## aqueous [Sn(HPO4)(OH)(H2O)]⁻, distorted trigonal pyramidal, singlet, ligand bound by 1 phosphoryl O, protonated at phosphoryl O; ligand, in any protonation state: phosphate
B3LYP-D4/C-PCM with no outer waters results
Sn–O_phosphoryl distance: 2.144 angstrom
Sn–O(hydroxide) bond distance: 2.107 angstrom
Sn–OH2 bond length: 2.352 angstrom